Simulation summary

formula & space group & system & functional & bond length H-As (at the defect, 64-site cell, one k-point) [Å] \\
\hline
zinc blende AlAs & F$\bar{4}$3m & missing Al atom complexed with H at an interstitial site, charge state -2, C_3v symmetry & RPBE at r2SCAN's lattice & 1.527 \\
zinc-blende GaAs & F-43m & Cu on Ga's site next to interstitial H, charge -1, C3v symmetry & RPBE at r2SCAN's lattice & 1.552 \\